According to HSE06 + Boltzmann transport with a constant relaxation time, NaAuIn2 (Cmcm, orthorhombic) (at the r2SCAN equilibrium geometry, lattice constants ordered a < c < b) (remark: the same calculation in r2SCAN missed its lab check on Hall coefficients for a constant mean free path; the mean Hall coefficient's sign depends on the scattering that is assumed) has an ordinary weak-field Hall coefficient at 295 K (negative if electron-like) (field along a) of -2.14 ×10⁻¹⁰ m³/C, an ordinary weak-field Hall coefficient at 295 K (negative if electron-like) (field along b) of -0.661 ×10⁻¹⁰ m³/C, an ordinary weak-field Hall coefficient at 295 K (negative if electron-like) (field along c) of 2.38 ×10⁻¹⁰ m³/C and an ordinary weak-field Hall coefficient at 295 K (negative if electron-like) (averaged over directions) of -0.143 ×10⁻¹⁰ m³/C.

According to r2SCAN with spin–orbit coupling + Boltzmann transport with a constant mean free path, LuSi (Cmcm, orthorhombic) (r²SCAN meta-GGA geometry, axes labelled b, a, c from longest to shortest) (remark: the same calculation in r2SCAN missed its lab check; so anisotropic that a polycrystal's value can lie far from the mean) has an ordinary weak-field Hall coefficient at 295 K (negative if electron-like) (field along a) of 0.210 ×10⁻¹⁰ m³/C, an ordinary weak-field Hall coefficient at 295 K (negative if electron-like) (field along b) of 0.431 ×10⁻¹⁰ m³/C, an ordinary weak-field Hall coefficient at 295 K (negative if electron-like) (field along c) of 1.48 ×10⁻¹⁰ m³/C and an ordinary weak-field Hall coefficient at 295 K (negative if electron-like) (averaged over directions) of 0.706 ×10⁻¹⁰ m³/C.

At the r2SCAN with spin–orbit coupling + Boltzmann transport with a constant mean free path level, Ca5Pt2 (C2/c, monoclinic) (r2SCAN-optimized geometry with lattice parameters b < c < a) (remark: the same calculation in r2SCAN missed its lab check) shows an ordinary weak-field Hall coefficient at 295 K (negative if electron-like) (averaged over directions) of -3.05 ×10⁻¹⁰ m³/C.

At the HSE06 + Boltzmann transport with a constant relaxation time level, Sc3SnB (Pm-3m, cubic) (r2SCAN-relaxed structure) (remark: the same calculation in r2SCAN missed its lab check on Hall coefficients for a constant mean free path; the mean Hall coefficient's sign depends on the scattering that is assumed) shows an ordinary weak-field Hall coefficient at 295 K (negative if electron-like) of -35.0 ×10⁻¹⁰ m³/C.

At the PBEsol + Boltzmann transport with a constant mean free path level, Rb2Au3 (Immm, orthorhombic) (r2SCAN-optimized geometry with lattice parameters a < b < c) (remark: the same calculation in r2SCAN missed its lab check; so anisotropic that a polycrystal's value can lie far from the mean) shows an ordinary weak-field Hall coefficient at 295 K (negative if electron-like) (field along a) of -6.11 ×10⁻¹⁰ m³/C, an ordinary weak-field Hall coefficient at 295 K (negative if electron-like) (field along b) of -6.97 ×10⁻¹⁰ m³/C, an ordinary weak-field Hall coefficient at 295 K (negative if electron-like) (field along c) of 1.36 ×10⁻¹⁰ m³/C and an ordinary weak-field Hall coefficient at 295 K (negative if electron-like) (averaged over directions) of -3.90 ×10⁻¹⁰ m³/C.

At the r2SCAN + Boltzmann transport with a constant mean free path level, NiBi3 (Pnma, orthorhombic) (DFT-r2SCAN optimised structure, b_0 < a_0 < c_0) (remark: this method missed its lab check; without dispersion, so weakly bound layers or chains may lie too far apart; a component's sign depends on the scattering that is assumed; so anisotropic that a polycrystal's value can lie far from the mean) shows an ordinary weak-field Hall coefficient at 295 K (negative if electron-like) (field along a) of 2.74 ×10⁻¹⁰ m³/C, an ordinary weak-field Hall coefficient at 295 K (negative if electron-like) (field along b) of 5.36 ×10⁻¹⁰ m³/C, an ordinary weak-field Hall coefficient at 295 K (negative if electron-like) (field along c) of 4.31 ×10⁻¹⁰ m³/C and an ordinary weak-field Hall coefficient at 295 K (negative if electron-like) (averaged over directions) of 4.13 ×10⁻¹⁰ m³/C.

At the LAK + Boltzmann transport with a constant mean free path level, ScCuGe (P-62m, hexagonal) (r2SCAN-relaxed structure) (remark: the same calculation in r2SCAN missed its lab check; the mean Hall coefficient's sign depends on the scattering that is assumed; so anisotropic that a polycrystal's value can lie far from the mean) shows an ordinary weak-field Hall coefficient at 295 K (negative if electron-like) (field along a) of -16.5 ×10⁻¹⁰ m³/C, an ordinary weak-field Hall coefficient at 295 K (negative if electron-like) (field along c) of 30.4 ×10⁻¹⁰ m³/C and an ordinary weak-field Hall coefficient at 295 K (negative if electron-like) (averaged over directions) of -0.862 ×10⁻¹⁰ m³/C.

At the PBEsol + Boltzmann transport with a constant relaxation time level, Y2ReC2 (Pnma, orthorhombic) (DFT-r2SCAN optimised structure, b_0 < a_0 < c_0) (remark: the same calculation in r2SCAN missed its lab check on Hall coefficients for a constant mean free path; the mean Hall coefficient's sign depends on the scattering that is assumed) shows an ordinary weak-field Hall coefficient at 295 K (negative if electron-like) (field along a) of -12.0 ×10⁻¹⁰ m³/C, an ordinary weak-field Hall coefficient at 295 K (negative if electron-like) (field along b) of 12.8 ×10⁻¹⁰ m³/C, an ordinary weak-field Hall coefficient at 295 K (negative if electron-like) (field along c) of -10.4 ×10⁻¹⁰ m³/C and an ordinary weak-field Hall coefficient at 295 K (negative if electron-like) (averaged over directions) of -3.19 ×10⁻¹⁰ m³/C.

According to PBEsol + Boltzmann transport with a constant relaxation time, 211 MAX phase Nb2AlC (r2SCAN-relaxed structure) (remark: the same calculation in r2SCAN missed its lab check on Hall coefficients for a constant mean free path; so anisotropic that a polycrystal's value can lie far from the mean) has an ordinary weak-field Hall coefficient at 295 K (negative if electron-like) (field along a) of -3.91 ×10⁻¹⁰ m³/C, an ordinary weak-field Hall coefficient at 295 K (negative if electron-like) (field along c) of -0.219 ×10⁻¹⁰ m³/C and an ordinary weak-field Hall coefficient at 295 K (negative if electron-like) (averaged over directions) of -2.68 ×10⁻¹⁰ m³/C.

According to HSE06 + Boltzmann transport with a constant mean free path, SrAg2Si2 (I4/mmm, tetragonal) (r2SCAN-relaxed structure) (remark: the same calculation in r2SCAN missed its lab check; a component's sign depends on the scattering that is assumed) has an ordinary weak-field Hall coefficient at 295 K (negative if electron-like) (field along a) of -0.706 ×10⁻¹⁰ m³/C, an ordinary weak-field Hall coefficient at 295 K (negative if electron-like) (field along c) of 0.051 ×10⁻¹⁰ m³/C and an ordinary weak-field Hall coefficient at 295 K (negative if electron-like) (averaged over directions) of -0.454 ×10⁻¹⁰ m³/C.

According to PBEsol + Boltzmann transport with a constant relaxation time, ZrP2 (Pnma, orthorhombic) (DFT-r2SCAN optimised structure, b_0 < a_0 < c_0) (remark: the same calculation in r2SCAN missed its lab check on Hall coefficients for a constant mean free path; the mean Hall coefficient's sign depends on the scattering that is assumed; so anisotropic that a polycrystal's value can lie far from the mean) has an ordinary weak-field Hall coefficient at 295 K (negative if electron-like) (field along a) of 22.7 ×10⁻¹⁰ m³/C, an ordinary weak-field Hall coefficient at 295 K (negative if electron-like) (field along b) of -35.1 ×10⁻¹⁰ m³/C, an ordinary weak-field Hall coefficient at 295 K (negative if electron-like) (field along c) of 0.328 ×10⁻¹⁰ m³/C and an ordinary weak-field Hall coefficient at 295 K (negative if electron-like) (averaged over directions) of -4.00 ×10⁻¹⁰ m³/C.

According to r2SCAN + Boltzmann transport with a constant mean free path, Cu2SnTe3 (Imm2, orthorhombic) (at the r2SCAN equilibrium geometry, lattice constants ordered a < c < b) (remark: this method missed its lab check; without dispersion, so weakly bound layers or chains may lie too far apart; its Fermi surface is small, so slight doping could change this greatly; it has a gap, or nearly one, in some functional, so may be no metal; a component's sign depends on the scattering that is assumed; the bands' parts of the mean Hall coefficient nearly cancel, so unequal scattering could change even its sign; so anisotropic that a polycrystal's value can lie far from the mean) has an ordinary weak-field Hall coefficient at 295 K (negative if electron-like) (field along a) of -72.9 ×10⁻¹⁰ m³/C, an ordinary weak-field Hall coefficient at 295 K (negative if electron-like) (field along b) of 102 ×10⁻¹⁰ m³/C, an ordinary weak-field Hall coefficient at 295 K (negative if electron-like) (field along c) of -134 ×10⁻¹⁰ m³/C and an ordinary weak-field Hall coefficient at 295 K (negative if electron-like) (averaged over directions) of -35.1 ×10⁻¹⁰ m³/C.

According to LAK + Boltzmann transport with a constant relaxation time, Hf2PdSb3 (P-4m2, tetragonal) (r2SCAN-relaxed structure) (remark: the same calculation in r2SCAN missed its lab check on Hall coefficients for a constant mean free path; so anisotropic that a polycrystal's value can lie far from the mean) has an ordinary weak-field Hall coefficient at 295 K (negative if electron-like) (field along a) of 6.05 ×10⁻¹⁰ m³/C, an ordinary weak-field Hall coefficient at 295 K (negative if electron-like) (field along c) of -1.18 ×10⁻¹⁰ m³/C and an ordinary weak-field Hall coefficient at 295 K (negative if electron-like) (averaged over directions) of 3.64 ×10⁻¹⁰ m³/C.

According to r2SCAN + Boltzmann transport with a constant mean free path, L12 TiIr3 (Pm-3m) (r2SCAN structure) (remark: this method missed its lab check) has an ordinary weak-field Hall coefficient at 295 K (negative if electron-like) of 1.78 ×10⁻¹⁰ m³/C.

At the HSE06 + Boltzmann transport with a constant mean free path level, IrSn4 (Ccce) (r2SCAN structure, axes c < a < b) (remark: the same calculation in r2SCAN missed its lab check) shows an ordinary weak-field Hall coefficient at 295 K (negative if electron-like) (field along a) of 5.75 ×10⁻¹⁰ m³/C, an ordinary weak-field Hall coefficient at 295 K (negative if electron-like) (field along b) of 4.36 ×10⁻¹⁰ m³/C, an ordinary weak-field Hall coefficient at 295 K (negative if electron-like) (field along c) of 5.30 ×10⁻¹⁰ m³/C and an ordinary weak-field Hall coefficient at 295 K (negative if electron-like) (averaged over directions) of 5.14 ×10⁻¹⁰ m³/C.

At the PBEsol + Boltzmann transport with a constant relaxation time level, Rh5Ga2As (Pbam, orthorhombic) (r²SCAN meta-GGA geometry, axes labelled b, a, c from longest to shortest) (remark: the same calculation in r2SCAN missed its lab check on Hall coefficients for a constant mean free path) shows an ordinary weak-field Hall coefficient at 295 K (negative if electron-like) (field along a) of 1.49 ×10⁻¹⁰ m³/C, an ordinary weak-field Hall coefficient at 295 K (negative if electron-like) (field along b) of 2.42 ×10⁻¹⁰ m³/C, an ordinary weak-field Hall coefficient at 295 K (negative if electron-like) (field along c) of 1.41 ×10⁻¹⁰ m³/C and an ordinary weak-field Hall coefficient at 295 K (negative if electron-like) (averaged over directions) of 1.77 ×10⁻¹⁰ m³/C.

According to PBEsol + Boltzmann transport with a constant mean free path, Tl (Fm-3m) (r2SCAN structure) (remark: the same calculation in r2SCAN missed its lab check; the lattice has imaginary phonons at 295 K in one or more functionals) has an ordinary weak-field Hall coefficient at 295 K (negative if electron-like) of 0.936 ×10⁻¹⁰ m³/C.

At the PBEsol + Boltzmann transport with a constant mean free path level, PdAsSe (P213, cubic) (r2SCAN-relaxed structure) (remark: the same calculation in r2SCAN missed its lab check; the mean Hall coefficient's sign depends on the scattering that is assumed) shows an ordinary weak-field Hall coefficient at 295 K (negative if electron-like) of 2.15 ×10⁻¹⁰ m³/C.

According to PBEsol + Boltzmann transport with a constant relaxation time, YPdSi (Pmmn, orthorhombic) (at the r2SCAN equilibrium geometry, lattice constants ordered a < c < b) (remark: the same calculation in r2SCAN missed its lab check on Hall coefficients for a constant mean free path; a component's sign depends on the scattering that is assumed; so anisotropic that a polycrystal's value can lie far from the mean) has an ordinary weak-field Hall coefficient at 295 K (negative if electron-like) (field along a) of 3.55 ×10⁻¹⁰ m³/C, an ordinary weak-field Hall coefficient at 295 K (negative if electron-like) (field along b) of 14.4 ×10⁻¹⁰ m³/C, an ordinary weak-field Hall coefficient at 295 K (negative if electron-like) (field along c) of 3.75 ×10⁻¹⁰ m³/C and an ordinary weak-field Hall coefficient at 295 K (negative if electron-like) (averaged over directions) of 7.22 ×10⁻¹⁰ m³/C.

At the r2SCAN with spin–orbit coupling + Boltzmann transport with a constant mean free path level, CaZnPb (P63/mmc, hexagonal) (r2SCAN-relaxed structure) (remark: the same calculation in r2SCAN missed its lab check; the mean Hall coefficient's sign depends on the scattering that is assumed; so anisotropic that a polycrystal's value can lie far from the mean) shows an ordinary weak-field Hall coefficient at 295 K (negative if electron-like) (field along a) of -32.6 ×10⁻¹⁰ m³/C, an ordinary weak-field Hall coefficient at 295 K (negative if electron-like) (field along c) of -32.5 ×10⁻¹⁰ m³/C and an ordinary weak-field Hall coefficient at 295 K (negative if electron-like) (averaged over directions) of -32.6 ×10⁻¹⁰ m³/C.

At the LAK + Boltzmann transport with a constant mean free path level, Ca2N (R-3m, rhombohedral) (r2SCAN-relaxed structure) (remark: the same calculation in r2SCAN missed its lab check; without dispersion, so weakly bound layers or chains may lie too far apart; so anisotropic that a polycrystal's value can lie far from the mean) shows an ordinary weak-field Hall coefficient at 295 K (negative if electron-like) (field along a) of -2.37 ×10⁻¹⁰ m³/C, an ordinary weak-field Hall coefficient at 295 K (negative if electron-like) (field along c) of -4.45 ×10⁻¹⁰ m³/C and an ordinary weak-field Hall coefficient at 295 K (negative if electron-like) (averaged over directions) of -3.06 ×10⁻¹⁰ m³/C.

According to LAK + Boltzmann transport with a constant relaxation time, Re7B3 (P63mc, hexagonal) (r2SCAN-relaxed structure) (remark: the same calculation in r2SCAN missed its lab check on Hall coefficients for a constant mean free path; a component's sign depends on the scattering that is assumed) has an ordinary weak-field Hall coefficient at 295 K (negative if electron-like) (field along a) of -0.730 ×10⁻¹⁰ m³/C, an ordinary weak-field Hall coefficient at 295 K (negative if electron-like) (field along c) of -4.08 ×10⁻¹⁰ m³/C and an ordinary weak-field Hall coefficient at 295 K (negative if electron-like) (averaged over directions) of -1.84 ×10⁻¹⁰ m³/C.

At the PBEsol + Boltzmann transport with a constant relaxation time level, LaCu2 (P6/mmm, hexagonal) (r2SCAN-relaxed structure) (remark: the same calculation in r2SCAN missed its lab check on Hall coefficients for a constant mean free path; the mean Hall coefficient's sign depends on the scattering that is assumed) shows an ordinary weak-field Hall coefficient at 295 K (negative if electron-like) (field along a) of -0.823 ×10⁻¹⁰ m³/C, an ordinary weak-field Hall coefficient at 295 K (negative if electron-like) (field along c) of -1.07 ×10⁻¹⁰ m³/C and an ordinary weak-field Hall coefficient at 295 K (negative if electron-like) (averaged over directions) of -0.905 ×10⁻¹⁰ m³/C.

At the LAK + Boltzmann transport with a constant mean free path level, SrAg5 (P6/mmm, hexagonal) (r2SCAN-relaxed structure) (remark: the same calculation in r2SCAN missed its lab check) shows an ordinary weak-field Hall coefficient at 295 K (negative if electron-like) (field along a) of -1.18 ×10⁻¹⁰ m³/C, an ordinary weak-field Hall coefficient at 295 K (negative if electron-like) (field along c) of -2.67 ×10⁻¹⁰ m³/C and an ordinary weak-field Hall coefficient at 295 K (negative if electron-like) (averaged over directions) of -1.67 ×10⁻¹⁰ m³/C.

At the r2SCAN + Boltzmann transport with a constant mean free path level, Zr5Sn3B (P63/mcm) (r2SCAN structure) (remark: this method missed its lab check; the mean Hall coefficient's sign depends on the scattering that is assumed; the bands' parts of the mean Hall coefficient nearly cancel, so unequal scattering could change even its sign; so anisotropic that a polycrystal's value can lie far from the mean) shows an ordinary weak-field Hall coefficient at 295 K (negative if electron-like) (field along a) of -2.97 ×10⁻¹⁰ m³/C, an ordinary weak-field Hall coefficient at 295 K (negative if electron-like) (field along c) of -1.68 ×10⁻¹⁰ m³/C and an ordinary weak-field Hall coefficient at 295 K (negative if electron-like) (averaged over directions) of -2.54 ×10⁻¹⁰ m³/C.

At the PBEsol + Boltzmann transport with a constant relaxation time level, Os2B3 (P63/mmc) (r2SCAN structure) (remark: the same calculation in r2SCAN missed its lab check on Hall coefficients for a constant mean free path) shows an ordinary weak-field Hall coefficient at 295 K (negative if electron-like) (field along a) of 4.52 ×10⁻¹⁰ m³/C, an ordinary weak-field Hall coefficient at 295 K (negative if electron-like) (field along c) of -0.886 ×10⁻¹⁰ m³/C and an ordinary weak-field Hall coefficient at 295 K (negative if electron-like) (averaged over directions) of 2.72 ×10⁻¹⁰ m³/C.

According to LAK + Boltzmann transport with a constant relaxation time, Lu2NiSn6 (Cmmm, orthorhombic) (at the r2SCAN equilibrium geometry, lattice constants ordered a < c < b) (remark: the same calculation in r2SCAN missed its lab check on Hall coefficients for a constant mean free path; a component's sign depends on the scattering that is assumed; so anisotropic that a polycrystal's value can lie far from the mean) has an ordinary weak-field Hall coefficient at 295 K (negative if electron-like) (field along a) of 2.03 ×10⁻¹⁰ m³/C, an ordinary weak-field Hall coefficient at 295 K (negative if electron-like) (field along b) of -0.144 ×10⁻¹⁰ m³/C, an ordinary weak-field Hall coefficient at 295 K (negative if electron-like) (field along c) of -0.098 ×10⁻¹⁰ m³/C and an ordinary weak-field Hall coefficient at 295 K (negative if electron-like) (averaged over directions) of 0.596 ×10⁻¹⁰ m³/C.

At the r2SCAN with spin–orbit coupling + Boltzmann transport with a constant mean free path level, TaOsTe4 (Pmn21, orthorhombic) (r2SCAN-optimized geometry with lattice parameters a < b < c) (remark: the same calculation in r2SCAN missed its lab check; without dispersion, so weakly bound layers or chains may lie too far apart; so anisotropic that a polycrystal's value can lie far from the mean) shows an ordinary weak-field Hall coefficient at 295 K (negative if electron-like) (field along a) of -7.89 ×10⁻¹⁰ m³/C, an ordinary weak-field Hall coefficient at 295 K (negative if electron-like) (field along b) of 25.0 ×10⁻¹⁰ m³/C, an ordinary weak-field Hall coefficient at 295 K (negative if electron-like) (field along c) of 4.64 ×10⁻¹⁰ m³/C and an ordinary weak-field Hall coefficient at 295 K (negative if electron-like) (averaged over directions) of 7.24 ×10⁻¹⁰ m³/C.

At the r2SCAN with spin–orbit coupling + Boltzmann transport with a constant relaxation time level, SrCo2Al9 (P6/mmm, hexagonal) (r2SCAN-relaxed structure) (remark: the same calculation in r2SCAN missed its lab check on Hall coefficients for a constant mean free path) shows an ordinary weak-field Hall coefficient at 295 K (negative if electron-like) (field along a) of 11.7 ×10⁻¹⁰ m³/C, an ordinary weak-field Hall coefficient at 295 K (negative if electron-like) (field along c) of 11.3 ×10⁻¹⁰ m³/C and an ordinary weak-field Hall coefficient at 295 K (negative if electron-like) (averaged over directions) of 11.5 ×10⁻¹⁰ m³/C.

According to r2SCAN + Boltzmann transport with a constant relaxation time, NaLi5Sn4 (R3m) (r2SCAN structure) (remark: this method missed its lab check on Hall coefficients for a constant mean free path) has an ordinary weak-field Hall coefficient at 295 K (negative if electron-like) (field along a) of -12.5 ×10⁻¹⁰ m³/C, an ordinary weak-field Hall coefficient at 295 K (negative if electron-like) (field along c) of -8.47 ×10⁻¹⁰ m³/C and an ordinary weak-field Hall coefficient at 295 K (negative if electron-like) (averaged over directions) of -11.1 ×10⁻¹⁰ m³/C.

At the r2SCAN + Boltzmann transport with a constant relaxation time level, luberoite (Pt5Se4) (DFT-r2SCAN optimised structure, b_0 < a_0 < c_0) (remark: this method missed its lab check on Hall coefficients for a constant mean free path) shows an ordinary weak-field Hall coefficient at 295 K (negative if electron-like) (averaged over directions) of 1.25 ×10⁻¹⁰ m³/C.

According to PBEsol + Boltzmann transport with a constant relaxation time, FeB-type TiSi (r2SCAN-optimized geometry with lattice parameters b < c < a) (remark: the same calculation in r2SCAN missed its lab check on Hall coefficients for a constant mean free path; a component's sign depends on the scattering that is assumed) has an ordinary weak-field Hall coefficient at 295 K (negative if electron-like) (field along a) of -10.9 ×10⁻¹⁰ m³/C, an ordinary weak-field Hall coefficient at 295 K (negative if electron-like) (field along b) of -22.9 ×10⁻¹⁰ m³/C, an ordinary weak-field Hall coefficient at 295 K (negative if electron-like) (field along c) of -3.80 ×10⁻¹⁰ m³/C and an ordinary weak-field Hall coefficient at 295 K (negative if electron-like) (averaged over directions) of -12.5 ×10⁻¹⁰ m³/C.